Computed values

1. Mg2TiSiO6 (Cm): SevenNet-l3i5 (machine-learned potential) volume 11.3 Å³/atom